optB88-vdW//rev-vdW-DF2 predicts that the reaction H2* + Cl* → HCl* + H* on Mo/Si-terminated tetragonal MoSi2(110) (remark: the same calculation in rev-vdW-DF2 missed its lab check) has an activation barrier from the separately adsorbed reactants of 1.35 eV.
RPBE//rev-vdW-DF2 predicts that *CH2C(O)CHC(CH2)O + *O → *CH2C(O)CHC(CH)O + *OH on Rh(111) has an activation barrier from the separately adsorbed reactants of 1.76 eV.
r2SCAN+rVV10//rev-vdW-DF2 predicts that the reaction H2* + I* → HI* + H* on Al-terminated Al3Ti(110) (remark: the same calculation in rev-vdW-DF2 missed its lab check) has an activation barrier from the separately adsorbed reactants of 1.51 eV.
RPBE//rev-vdW-DF2 gives *CNC(CH3)NC + *O → *CNC(CH2)NC + *OH on Co(0001) an activation barrier from the separately adsorbed reactants of 1.77 eV.
RPBE//rev-vdW-DF2 gives the reaction N(CH3)2* + N2H4* → HN(CH3)2* + NH2NH* on Mo/N-terminated β-Mo2N(001) (remark: a lower minimum lies just before the saddle; the top lies below the separated reactants or products) an activation barrier from the separately adsorbed reactants of -0.27 eV.
r2SCAN+rVV10//rev-vdW-DF2 gives the reaction Nb(CH3)3Cl2* + SiI3* → Nb(CH3)3Cl* + SiClI3* on Si-terminated NbSi2(10-12) (remark: the same calculation in rev-vdW-DF2 missed its lab check; only an estimate, as no saddle converged) an activation barrier from the separately adsorbed reactants of 1.34 eV.
r2SCAN+rVV10//rev-vdW-DF2 gives the reaction Ru(C2H5)Cp(CO)2* + O* → Ru(CH3CH)Cp(CO)2* + OH* on Ru(10-11) (remark: the same calculation in rev-vdW-DF2 missed its lab check) an activation barrier from the separately adsorbed reactants of 1.50 eV.
optB88-vdW//rev-vdW-DF2 predicts that the reaction Co(tmeda)Cl2* + AlI2* → Co(tmeda)Cl* + AlClI2* on Al/Co-terminated CoAl(110) (tmeda: tetramethylethylenediamine) (remark: the same calculation in rev-vdW-DF2 missed its lab check; a bond is so stretched that an adsorbate may be little more than its pieces; the barrier may be far too high, as the path may not begin at the reactant's lowest pose; further bonds break past the saddle) has an activation barrier from the separately adsorbed reactants of 0.82 eV.
RPBE//rev-vdW-DF2 predicts that the reaction Al(CH3)3* + RhF6* → Al(CH3)3F* + RhF5* on Al/Rh-terminated RhAl(110) (remark: a lower minimum lies just before the saddle; further bonds break past the saddle; the top lies below the separated reactants or products) has an activation barrier from the separately adsorbed reactants of -0.72 eV.
RPBE//rev-vdW-DF2 gives the elementary step acac* + CH3CH2OH* -> Hacac* + CH3CH2O* on the Ni(111) surface (Hacac: acetylacetone (enol), acac: acetylacetonate) (remark: a lower minimum lies just before the saddle) an activation barrier from the separately adsorbed reactants of 0.42 eV.
RPBE//rev-vdW-DF2 predicts that the step CpTiCl3 + Al(CH3)2 -> CpTiCl2 + Al(CH3)2Cl (all species adsorbed) on Al-terminated gamma-TiAl(110) (remark: may include the slab's own magnetism; only an estimate, as no saddle converged) has an activation barrier from the separately adsorbed reactants of 0.33 eV.
optB88-vdW//rev-vdW-DF2 gives *Pt(CH3) + *O → *Pt(CH2) + *OH on Pt(111) (remark: the same calculation in rev-vdW-DF2 missed its lab check) an activation barrier from the separately adsorbed reactants of 1.55 eV.
rev-vdW-DF2 predicts that the reaction CHCC* + O* → CCC* + OH* on Mo(111) (remark: this method missed its lab check) has an activation barrier from the separately adsorbed reactants of 1.62 eV.
optB88-vdW//rev-vdW-DF2 gives the surface step HI* + O* → OH* + I* over Al/Sc-terminated Al3Sc(111) (remark: the same calculation in rev-vdW-DF2 missed its lab check) an activation barrier from the separately adsorbed reactants of 0.20 eV.
optB88-vdW//rev-vdW-DF2 gives the reaction TiF4* + Si* → TiF3* + SiF* on Si-terminated C54-TiSi2(111) precovered with 8.8 Si per nm² (1.36 nm² cell) (remark: the same calculation in rev-vdW-DF2 missed its lab check on clean surfaces' barriers; the barrier may be too low, as DFT didn't follow the whole path; DFT didn't follow the whole path) an activation barrier from the separately adsorbed reactants of 0.25 eV and a reverse activation barrier from the separately adsorbed products of 0.37 eV.
r2SCAN+rVV10//rev-vdW-DF2 gives *N2H4 + *F → *NH2NH + *HF on W(110) (remark: the same calculation in rev-vdW-DF2 missed its lab check; a lower minimum lies just before the saddle) an activation barrier from the separately adsorbed reactants of 0.90 eV.
RPBE//rev-vdW-DF2 predicts that *CH3CH + *O → *CH2CH + *OH on Ir(211) has an activation barrier from the separately adsorbed reactants of 1.83 eV.
r2SCAN+rVV10//rev-vdW-DF2 gives the MoF6* + H* -> MoF5* + HF* step on the Si-terminated Mo5Si3(110) slab (remark: the same calculation in rev-vdW-DF2 missed its lab check; a much lower path may exist; DFT didn't follow the whole path) an activation barrier from the separately adsorbed reactants of 2.09 eV.
r2SCAN+rVV10//rev-vdW-DF2 gives the reaction CH3CH(CH3)NC(CH3)N* + O* → CH3C(CH3)NC(CH3)N* + OH* on Cu(111) (remark: the same calculation in rev-vdW-DF2 missed its lab check) an activation barrier from the separately adsorbed reactants of 1.07 eV.
RPBE//rev-vdW-DF2 predicts that the reaction Co(Me-amd)* + H* → Co* + HMe-amd* on Si-terminated CoSi2(111) (HMe-amd: N,N'-dimethylacetamidine, Me-amd: N,N'-dimethylacetamidinate) (remark: only an estimate, as no saddle converged) has an activation barrier from the separately adsorbed reactants of 0.97 eV.
r2SCAN+rVV10//rev-vdW-DF2 gives HI_ads + O_ads -> OH_ads + I_ads on Al3Ta(110) (Al-terminated) (remark: the same calculation in rev-vdW-DF2 missed its lab check; the path may rise further; only an estimate, as no saddle converged; the top lies below the separated reactants or products) an activation barrier from the separately adsorbed reactants of -0.05 eV.
RPBE//rev-vdW-DF2 gives the reaction H2* + I* → HI* + H* on Si-terminated TiSi(210) (axes b < c < a) an activation barrier from the separately adsorbed reactants of 1.36 eV.
r2SCAN+rVV10//rev-vdW-DF2 gives the PtCl2(a) + H(a) → PtCl(a) + HCl(a) step at the silicon-terminated (011) plane of PtSi (indexed with b < a < c) (remark: the same calculation in rev-vdW-DF2 missed its lab check; the saddle is only one stage's, and another may be higher; DFT didn't follow the whole path) an activation barrier from the separately adsorbed reactants of 1.74 eV.